First-principles data

Q: What does r2SCAN give for cubic lithium fluoride (space group #225)?
A: The absolute ratio of negative- to positive-Grüneisen mode contributions to thermal expansion at 300 K, calculated with r²SCAN is 0.0 %.